{"formula": "Ga5As3S3", "sg": "Pmm2", "case": "S-on-Ga antisite defect, site 2h at 0.5 0.17 0.5", "xc": "r2SCAN with HSE06 band edges", "charge-state transition level (-3/-2) referenced to the VBM [eV]": 1.60, "charge-state transition level (-3/-2) under the CBM [eV]": 0.11}
{"formula": "C4H5AgN2", "sg": "P21/c", "case": "O-on-N substitution, site 4e at 0.34 0.75 0.36", "xc": "r2SCAN+rVV10 with HSE06 band edges", "remark": "further charges may be stable", "charge-state transition level (-1/+1) referenced to the VBM [eV]": 2.44, "charge-state transition level (-1/+1) under the CBM [eV]": 2.14}